Task: estimate the r²SCAN+rVV10//rev-vdW-DF2 result for the conversion of Ru(acac)2(CO)₂* to co-adsorbed Ru(CH₃C(O)CHC(CH₂)O)(acac)(CO)₂* and H* on Ru(101̄5) covered beforehand with 5.9 NH per nm² (1.69 nm² cell, acac: acetylacetonate) (remark: the same calculation in rev-vdW-DF2 missed its lab check on clean surfaces' barriers; the search may have missed a lower arrangement of the layer).
Answer: transition-state energy relative to the adsorbed reactant 0.77 eV and transition-state energy relative to the gas-phase reactant -2.04 eV

Task: estimate the r²SCAN+rVV10//rev-vdW-DF2 result for the reaction Ru(C6H6)(chd)* → Ru(cyclo[CCHCHCHCHCH])(chd)* + H* on Al-terminated RuAl(100) precovered with 1.2 chd per nm² (1.61 nm² cell, chd: 1,3-cyclohexadiene) (remark: the same calculation in rev-vdW-DF2 missed its lab check on clean surfaces' barriers; the barrier may be too low, as DFT didn't follow the whole path).
Answer: transition-state energy relative to the adsorbed reactant 0.93 eV and transition-state energy relative to that on the clean surface, both referenced to the gas phase -0.10 eV

Task: estimate the rev-vdW-DF2 result for the reaction N2O* → NO* + N* on Rh(111) precovered with 1.9 (EtCp) per nm² (1.57 nm² cell) (remark: this method missed its lab check on clean surfaces' barriers).
Answer: transition-state energy relative to the adsorbed reactant 0.46 eV, activation energy of the reverse reaction from the separately adsorbed products 2.21 eV and transition-state energy relative to the gas-phase reactant -0.38 eV

Task: estimate the r²SCAN+rVV10//rev-vdW-DF2 result for the reaction Ti(N(CH3)2)Cl2* → Ti(N(CH3)2)Cl* + Cl* on Si/Ti-terminated Ti5Si3(0001) (remark: the same calculation in rev-vdW-DF2 missed its lab check; run without spin, with rev-vdW-DF2's change with spin added; the program warned about an electronic state).
Answer: transition-state energy relative to the adsorbed reactant 0.45 eV

Task: estimate the rev-vdW-DF2 result for the dissociation of adsorbed (CH₃)₂NNH₂ into adsorbed CH₃N(CH₂)NH₂ and H on Cl-precovered Ir(111) (7.8 Cl atoms per nm²) (1.03 nm² cell) (remark: this method missed its lab check on clean surfaces' barriers; the search may have missed a lower arrangement of the layer).
Answer: transition-state energy relative to the adsorbed reactant 0.84 eV and transition-state energy relative to that on the clean surface, both referenced to the gas phase 0.59 eV

Task: estimate the r²SCAN+rVV10//rev-vdW-DF2 result for the reaction Ti(CH3)Cp2* → Ti(CH3)(Cp)* + (Cp)* on Si-terminated TiSi(210) (axes b < c < a) (remark: the same calculation in rev-vdW-DF2 missed its lab check; the barrier may be too low, as DFT didn't follow the whole path).
Answer: transition-state energy relative to the adsorbed reactant 0.37 eV

Q: What does optB88-vdW//rev-vdW-DF2 give for the transfer of one hydrogen atom from Ni(CH₂CHCH₂)₂* to the surface, leaving Ni(CH₂CHCH₂)(CH₂CHCH)*, on NiSi(111) (Ni/Si-terminated, 1.7 preadsorbed CH₂CHCH₂/nm²) (1.16 nm² cell) (remark: the same calculation in rev-vdW-DF2 missed its lab check on clean surfaces' barriers; the layer rearranges into a higher form than its reference, and a lower one may exist)?
A: The transition-state energy relative to the adsorbed reactant is 0.80 eV and the transition-state energy relative to the gas-phase reactant is -1.37 eV.

Q: What does RPBE//rev-vdW-DF2 give for the reaction Ti(C6H6)* → Ti(cyclo[CCHCHCHCHCH])* + H* on Si/Ti-terminated C54-TiSi2(131) (axes a < b < c)?
A: The transition-state energy relative to the adsorbed reactant is 1.06 eV.

Q: What does rev-vdW-DF2 give for the surface reaction cyclo[CH₂CH₂CH₂CHCH](ads) → cyclo[CH₂CH₂CHCHCH](ads) + H(ads) on Pt(111) (remark: this method missed its lab check)?
A: The transition-state energy relative to the adsorbed reactant is 0.74 eV and the transition-state energy relative to the gas-phase reactant is -0.95 eV.

Task: estimate the r²SCAN+rVV10//rev-vdW-DF2 result for dissociation of adsorbed AlH₂ into AlH* and H* on Al-terminated NiAl(100) (remark: the same calculation in rev-vdW-DF2 missed its lab check).
Answer: transition-state energy relative to the adsorbed reactant 0.37 eV

Q: What does rev-vdW-DF2 give for the reaction Co(cyclo[C(CHCH3)CHCHCHCH])(EtCp)* → Co(EtCp)* + cyclo[C(CHCH3)CHCHCHCH]* on Co/Si-terminated CoSi2(110) (remark: this method missed its lab check)?
A: The transition-state energy relative to the adsorbed reactant is 0.61 eV.

Q: What does RPBE//rev-vdW-DF2 give for dissociation of adsorbed CH₃C(CH₃)NCHCH₂ into CH₃C(CH₃)NCHCH* and H* on Al-terminated Ni₂Al₃(101̄1)?
A: The transition-state energy relative to the adsorbed reactant is 1.36 eV and the transition-state energy relative to the gas-phase reactant is -0.29 eV.

Q: What does optB88-vdW//rev-vdW-DF2 give for the reaction Co(acac)3* → Co(CH3C(O)CHC(CH2)O)(acac)2* + H* on Co/Si-terminated CoSi(100) precovered with 5.1 Cl per nm² (1.56 nm² cell, acac: acetylacetonate) (remark: the same calculation in rev-vdW-DF2 missed its lab check on clean surfaces' barriers)?
A: The transition-state energy relative to the adsorbed reactant is 1.77 eV and the transition-state energy relative to the gas-phase reactant is 0.81 eV.

Q: What does optB88-vdW//rev-vdW-DF2 give for the reaction MoH2Cp2* → MoH2(cyclo[CCHCHCHCH])(Cp)* + H* on Si-terminated tetragonal MoSi2(112) precovered with 4.8 CH3 per nm² (1.65 nm² cell) (remark: the same calculation in rev-vdW-DF2 missed its lab check on clean surfaces' barriers)?
A: The transition-state energy relative to the adsorbed reactant is 1.67 eV and the transition-state energy relative to the gas-phase reactant is 1.06 eV.

Q: What does r²SCAN+rVV10//rev-vdW-DF2 give for the reaction Ni(CH2CHCH2)(Cp)* → Ni(cyclo[CCHCHCHCH])(CH2CHCH2)* + H* on Ni-terminated δ-Ni2Si(100) (axes b < a < c) precovered with 1.9 CH2CHCH2 per nm² (1.05 nm² cell) (remark: the same calculation in rev-vdW-DF2 missed its lab check on clean surfaces' barriers; the layer rearranges into a higher form than its reference, and a lower one may exist; an adsorbate's ring lies on the surface, and has nearly left its metal; the barrier may be too high, as the path starts above the reactants' lowest state)?
A: The transition-state energy relative to the adsorbed reactant is 1.28 eV.

Task: estimate the RPBE//rev-vdW-DF2 result for the reaction CNH2* → NH2* + C* on Al/Cu-terminated η2-CuAl(001) (axes b < c < a).
Answer: transition-state energy relative to the adsorbed reactant 0.75 eV

Task: estimate the optB88-vdW//rev-vdW-DF2 result for the reaction Mo(CH2CHCH2)4* → Mo(CH2CHCH2)3(CH2CHCH)* + H* on Mo(110) precovered with 2.9 CH2CHCH2 per nm² (1.75 nm² cell) (remark: the same calculation in rev-vdW-DF2 missed its lab check on clean surfaces' barriers; the layer rearranges into a higher form than its reference, and a lower one may exist; the search may have missed a lower arrangement of the layer; a lower path may have been missed).
Answer: transition-state energy relative to the adsorbed reactant 0.73 eV

Task: estimate the rev-vdW-DF2 result for dissociation of adsorbed Si₂H₆ into 2 adsorbed SiH₃ on the Si-terminated NbSi₂(101̄2) surface precovered with 6.5 Br per nm² (1.53 nm² cell) (remark: this method missed its lab check on clean surfaces' barriers; the surface itself rearranges; an adsorbed state may be short-lived; the layer rearranges into a higher form than its reference, and a lower one may exist; only an estimate, as no saddle converged).
Answer: transition-state energy relative to the adsorbed reactant 1.60 eV

Task: estimate the r²SCAN+rVV10//rev-vdW-DF2 result for Rh(CO)₂* → Rh(CO)* + CO* on the (110) face of RhAl, Al/Rh-terminated, with 5.9 Al(CH₃) nm⁻² preadsorbed (1.01 nm² cell) (remark: the same calculation in rev-vdW-DF2 missed its lab check on clean surfaces' barriers; the saddle has no imaginary mode on a rigid slab).
Answer: transition-state energy relative to the adsorbed reactant 0.48 eV and transition-state energy relative to that on the clean surface, both referenced to the gas phase -0.21 eV

Q: What does optB88-vdW//rev-vdW-DF2 give for the decomposition of adsorbed Mo(NH₃)(PF₃)₂ to adsorbed Mo(NH₃)(PF₃) and PF₃ over the Mo/N-terminated (001) surface of β-Mo₂N (remark: the same calculation in rev-vdW-DF2 missed its lab check; the path may rise further; only an estimate, as no saddle converged; further bonds break past the saddle; the top lies below the separated reactants or products)?
A: The transition-state energy relative to the adsorbed reactant is 0.00 eV.

Q: What does r²SCAN+rVV10//rev-vdW-DF2 give for Hf(NH₃)Cl₃* → HfCl₃* + NH₃* on Hf/N-terminated HfN(100) (remark: the same calculation in rev-vdW-DF2 missed its lab check)?
A: The transition-state energy relative to the adsorbed reactant is 0.61 eV.

Q: What does RPBE//rev-vdW-DF2 give for SiH₃N(CH₃)₂* → N(CH₃)₂* + SiH₃* on I-precovered, Si-terminated Mo₃Si(110) (5.9 I/nm²) (1.35 nm² cell) (remark: the layer rearranges into a higher form than its reference, and a lower one may exist; the reactant is unbound in this method, so this means little)?
A: The transition-state energy relative to the adsorbed reactant is 3.58 eV.

Task: estimate the r²SCAN+rVV10//rev-vdW-DF2 result for the reaction Al(C2H5)2(Cp)* → Al(C2H5)(Cp)* + C2H5* on Al/Cu-terminated θ-CuAl2(101) (remark: the same calculation in rev-vdW-DF2 missed its lab check).
Answer: transition-state energy relative to the adsorbed reactant 0.39 eV and transition-state energy relative to the gas-phase reactant -1.16 eV

Task: estimate the RPBE//rev-vdW-DF2 result for cyclo[C(CH₃)(NCH₃)N(CH₃)SiH]* → SiHN(C(CH₃)(NCH₃))(CH₃)* on Ni(111).
Answer: transition-state energy relative to the adsorbed reactant 0.39 eV

Task: estimate the RPBE//rev-vdW-DF2 result for the reaction Al(CH3CH(CH2)CH3)2(EtCp)* → Al(CH3CH(CH2)CH3)(EtCp)* + CH3CH(CH2)CH3* on Al/Ir-terminated IrAl(110) (remark: an adsorbate's ring lies on the surface, and has nearly left its metal; only an estimate, as no saddle converged).
Answer: transition-state energy relative to the adsorbed reactant 0.45 eV

Task: estimate the r²SCAN+rVV10//rev-vdW-DF2 result for AlBrCl* → AlBr* + Cl* on the Al-terminated D0₂₃ ZrAl₃(110) surface (remark: the same calculation in rev-vdW-DF2 missed its lab check).
Answer: transition-state energy relative to the adsorbed reactant 0.32 eV

Task: estimate the optB88-vdW//rev-vdW-DF2 result for the reaction TiCl4* → TiCl3* + Cl* on Al-terminated γ-TiAl(110) precovered with 3.7 CH3CH(CH2)CH3 per nm² (1.37 nm² cell) (remark: the same calculation in rev-vdW-DF2 missed its lab check on clean surfaces' barriers; the layer rearranges into a higher form than its reference, and a lower one may exist; the barrier may be too high, as the path starts above the reactants' lowest state; the surface itself rearranges; may include a further rebuilding of the surface).
Answer: transition-state energy relative to the adsorbed reactant 0.33 eV

Task: estimate the r²SCAN+rVV10//rev-vdW-DF2 result for the reaction BH2N(C(CH3)(NCH3))(CH3)* → Me-amd* + BH2* on Cu(111) (Me-amd: N,N'-dimethylacetamidinate) (remark: the same calculation in rev-vdW-DF2 missed its lab check; a lower, chelated state may have been missed).
Answer: transition-state energy relative to the adsorbed reactant 1.11 eV

Task: estimate the optB88-vdW//rev-vdW-DF2 result for the reaction AlH3(N(CH3)3)* → AlH2(N(CH3)3)* + H* on Al/Sc-terminated Al3Sc(111) precovered with 5.2 I per nm² (1.16 nm² cell) (remark: the same calculation in rev-vdW-DF2 missed its lab check on clean surfaces' barriers; the layer rearranges into a higher form than its reference, and a lower one may exist).
Answer: transition-state energy relative to the adsorbed reactant 0.16 eV